Ti2AgAl3 (space group P3m1, No. 156), neutral aluminum-on-silver antisite (Al_Ag), simulation box of 24 atoms; PBEsol; density of states within about 0.4 eV of the Fermi level: 0.699 states/eV per atom
ScMn2Al5 (space group I4/mmm, No. 139); PET-OMat-S (machine-learned potential); shear modulus (Hill average): 75.25 GPa; Young's modulus (Hill average): 181.4 GPa; elastic constant C11: 188.4 GPa; elastic constant C12: 60.77 GPa; elastic constant C13: 65.58 GPa; elastic constant C33: 164.7 GPa
MnFe2Co3Ni6 (space group P2/m, No. 10), molybdenum on the iron site (Mo_Fe), 1 out of 4; r²SCAN; density of states within about 0.4 eV of the Fermi level: 0.704 states/eV per atom; spin polarisation near the Fermi level: -36.84 %; net spin moment of the cell: 31.96 μB; largest spin moment on one atom: 3.566 μB
Cs2Rb2Na8AsP3 (space group Fmm2, No. 42); HSE06; formation energy: -0.3 eV per atom
ScZrInGa (space group P4mm, No. 99), (110) slab, 4.3-Å-thick slab; TASK; work function: 3.2 eV
BaNiAuP (space group P4/nmm, No. 129), (101) slab, 11.0-Å-thick slab; PET-MAD-S 1.6 (machine-learned potential); surface energy: 0.7 J/m²
Sc3URe8 (space group P3m1, No. 156), neutral vacancy on the rhenium sublattice (V_Re) (site 3 of 4), supercell size: 36 atoms, reference: pure elements; PBEsol; formation energy: 2.9 eV
WMo8 (space group I4/mmm, No. 139), (100) slab, 9.4-Å-thick slab; r²SCAN+SOC; density of states within about 0.2 eV of the Fermi level: 0.934 states/eV per atom
Al5AsTe2Se2 (space group Immm, No. 71); LDA (remark: doubtful: the cell and its end members may not have kept one structure); energy of mixing from Al5AsSe4 and Al5AsTe4 in the Immm structure: 20.50 meV/atom
In2Bi2Te5 (space group P-3m1), Pb substituting for In, 1 in 8; r²SCAN+D3(BJ); lattice constant a: 4.349 Å; lattice constant c: 18.06 Å; mean distance from the doped site to its 3 nearest neighbours: 3.000 Å; change in volume per atom: 1.236 %
IrCo2Ni2Al5 (space group P4mm), (110) surface, 8.2 Å film; r²SCAN+rVV10; magnetic moment: 0.1 μB per atom
La3Co (space group Pnma, No. 62), (100) slab, 10.4-Å-thick slab; SOGGA; work function: 3.0 eV
NaBa2O6I (space group Fm-3m), (110) surface, 8.8 Å film; MACE-MPA-0 (machine-learned potential); surface energy: 0.9 J/m²
δ-AuSn (space group P63/mmc); HISS; density of states within about 0.4 eV of the Fermi level: 0.255 states/eV per atom
In3GaP3Sb (space group Amm2, No. 38); HSE06; lattice constant a: 4.219 Å; lattice constant b: 8.397 Å; lattice constant c: 11.93 Å; density: 4.940 g/cm³; mean distance to the nearest neighbour: 2.498 Å; shortest distance between two atoms: 2.391 Å
Hf2Ta3VC6 (space group P3m1, No. 156), neutral vacancy on the tantalum sublattice (v_Ta) (site 2 of 3), supercell size: 48 atoms, reference: pure elements; r²SCAN+SOC; formation energy: 5.2 eV
Fr2AgAuCl6 (space group I4/mmm, No. 139), neutral vacancy on the chlorine sublattice (V_Cl) (next to 1 Ag), simulation box of 30 atoms; r²SCAN+rVV10 (remark: doubtful); net spin moment of the cell: 0.096 μB; largest spin moment on one atom: 0.044 μB
Y3PdAg2 (space group P-3m1, No. 164), (11-20) slab, 10.0-Å-thick slab; HSEsol; work function: 3.2 eV
TiTaGe (space group P31m, No. 157), neutral vacancy on the tantalum sublattice (V_Ta), supercell size: 27 atoms, reference: pure elements; OFR2 (remark: doubtful: it includes the strain energy of another functional's geometry); formation energy: 1.9 eV
Y4Al3FeI4 (space group Cm, No. 8); rev-vdW-DF2; density of states within about 0.4 eV of the Fermi level: 0.575 states/eV per atom; spin polarisation near the Fermi level: -4.88 %; largest spin moment on one atom: 0.548 μB; energy of mixing from YAlI and YFeI in the P-3m1 structure: 36.99 meV/atom
Hg3ZnS2Se2 (space group Cmm2, No. 35), bismuth on the zinc site (Bi_Zn), 1 out of 4; r²SCAN (remark: doubtful); substitution energy: 2.1 eV
YScGa2N4 (space group P2/m, No. 10), neutral vacancy on the nitrogen sublattice (V_N) (next to 3 Ga, 1 Sc and 2 Y), simulation box of 32 atoms; LDA (remark: doubtful: the moment doesn't fit the electron count, so bands are partly filled on this k-mesh); net spin moment of the cell: 0.735 μB; largest spin moment on one atom: 0.105 μB
Mg9Si5 (space group P6_3/m, No. 176), gallium on the silicon site (Ga_Si) (site 2 of 3), 1 out of 10; r²SCAN+SOC; substitution energy: 0.2 eV
ZrRuIn (space group Cmcm); HSE06 (remark: doubtful: it includes the strain energy of another functional's geometry); formation energy: -0.5 eV per atom
CoPt2Al4 (space group R-3m, No. 166); r²SCAN+rVV10 (remark: doubtful: it includes the strain energy of another functional's geometry); formation energy: -0.9 eV per atom
Au4Ag5In (space group C2/m, No. 12), (100) slab, 21.7-Å-thick slab; SevenNet-l3i5 (machine-learned potential); surface energy: 0.9 J/m²
Cs2AgAuTe2 (space group P-6m2, No. 187), strontium on the cesium site (Sr_Cs), 1 out of 8; optB88-vdW (remark: doubtful: it includes the strain energy of another functional's geometry); substitution energy: 0.0 eV
SrAuIn (space group Pnma, No. 62), (010) slab, 9.5-Å-thick slab; r²SCAN; work function: 3.3 eV
WPd3 (space group I4/mmm, No. 139); PBEsol; volume: 15 Å³ per atom
LaNiP (space group P63/mmc), Se substituting for P, 1 in 12; PBEsol; density of states within about 0.4 eV of the Fermi level: 0.591 states/eV per atom
FeZn (space group P4/mmm), (110) surface, 10.7 Å film; r²SCAN; surface energy: 1.8 J/m²
Ba2Sr3Ca (space group Amm2); PBEsol; mean distance from Sr to its 12 nearest neighbours: 4.191 Å